Simulation summary

Calculations on MeSH adsorbed on Mo(110), with half a layer of O in threefold hollows (2×1) (coverage 0.89 per nm², intact) with r²SCAN+rVV10 (remark: at best metastable, as a reacted form is lower in r2SCAN+rVV10) yield a q_ads (Bader, net) of 0.12 e and a change in surface work function due to the adsorbate of -0.82 eV. Calculations on TiI4 + HN(CH3)2 → Ti(N(CH3)2)I3 + HI (protonolysis, gas phase) with ωB97X-D3(BJ) yield a r(Ti–I) of the reacting bond in the first reactant of 2.49 angstrom, a Mayer's bond order for the reacting titanium-iodine bond in the first-listed reactant of 1.33, a net charge on the Ti atom in reactant 1 by Hirshfeld partitioning of 0.17 e, a length of the reacting H–N bond in the second reactant of 1.01 angstrom and a Mayer bond order of the reacting H-N bond in the second reactant of 0.98. With r²SCAN on r²SCAN+rVV10 geometries, we obtain for a C atom (in C8H23N4Zr; bonded to 3 H and N; one of 7 alike) of reacted Zr(NMe2)4 (split into C8H23N4Zr (on W) and H (on W)) on bare W(110) (coverage 0.88 per nm²) (remark: other products may be lower) a ground-state QTAIM charge of C of 0.29 e, a Bader atomic charge q(C) in the core-hole final state, hole charge counted of -0.82 e, a ΔN_Bader of the adsorbate (core-hole state minus ground state, overestimates charge transfer) of 0.60 and a CLS_max − CLS_min for C 1s over like atoms (initial state) of 0.56 eV. With HSE, we obtain for V_O with 2 Al replacing 2 adjacent Hf near the a-HfO2/a-In2O3 interface (depth in a-HfO2 = 1.0 Å, relative to interface 1) (remark: one site in one model; a metastable level; this method missed its lab check) a defect level (+2/+1) above E_V of a-In2O3 of 1.49 eV and a defect level (+1/0) above E_V of a-In2O3 of 1.05 eV. Calculations on B on Ga's site at the extrinsic stacking fault on (0001) in GaN [P63mc] (charge 0) with r²SCAN (remark: not checked against measurements) yield a ΔE_seg (site adjacent to the fault plane, nearest position, negative = segregation favored) of -0.013 eV, a minimum segregation energy among sites near the fault, negative if attractive of -0.019 eV and a change in fault energy per 1% of sites, estimated for a dilute random solid solution of -1.8 mJ/m². Calculations on vacancy-mediated migration of Si in TaN [P-6m2] (substitutional on the N site, paired with V_N) with optB86b-vdW on r²SCAN geometries (remark: not checked against measurements; may not be converged with the cell's size) yield a solute–vacancy binding energy (positive = attractive) of 0.50 eV. With r²SCAN on HSE06 geometries, we obtain for Au_Zn in B4 ZnO (charge 0, spin 1/2, about Cs symmetry, nucleus: O with 3 Zn at 1.92 Å, 2.53 Å from the atom with the most spin) (remark: in a test radical the isotropic part was over 25% off the all-electron value) an isotropic part of the ¹⁷O hyperfine tensor of -7.88 MHz and an A_dip(¹⁷O) (A∥ = A_iso + 2A_dip) of -4.80 MHz. With r²SCAN+rVV10, we obtain for the reaction Ru(tmm)(CO)3 → Ru(tmm)(CO)2* + CO (Ru(tmm)(CO)3 = tricarbonyl(trimethylenemethane)ruthenium) at a full inhibitor layer of acetic acid (bound by AcOH + OH* → C2H3O2* + H2O; 3.8 per nm²) on amorphous-like RuO2 layer on Ru(0001) with 3.8 surface OH per nm² (modelling Ru's native oxide) (in-plane cell area 1.57 nm²) (remark: not checked against measurements; from a constrained structure, not a true saddle; one patch of a glass that a learned potential made; the true top may be higher) a transition-state energy relative to the separated reactants of 0.73 eV, an E_TS − E_IS, with the adsorbed state as initial state (IS) of 1.60 eV and a ΔE‡ shift of the TS level by the inhibitor (inhibited − uninhibited, best site on each) of 0.41 eV. Calculations on the reaction AlCl3I* → AlCl2I* + Cl* on Al-terminated Al3Ta(110) with r²SCAN+rVV10//rev-vdW-DF2 (remark: this method puts whole depositions too far uphill) yield a reaction energy relative to isolated adsorbed species, without coadsorbate interactions of -0.89 eV. With ωB97X-D3(BJ), we obtain for the transition state for the gas-phase addition reaction MoO2F2 + HCHO → Mo(HCOO)(OH)F2 (2-step reaction in the singlet state, step 1) a Mayer bond order of the additional O–C bond between the two reactants of 0.36 and a Hirshfeld charge of the first reactant fragment of -0.05 e. Calculations on Ru_Cu in Cu [Fm-3m] with RPBE + defect scattering theory yield a residual resistivity per atomic percent in the dilute limit of 9.22 μΩ cm per at.%. Calculations on single Fe atom on freestanding 1T-PtS2 monolayer with one S vacancy in the top S layer (at its adsorption site for approach from above, sheet supercell of 47 atoms) with r²SCAN+rVV10 yield an E_HOMO − E_vac (atom side) of -5.41 eV and a LUMO energy referenced to vacuum at the atom-bearing face of -4.79 eV.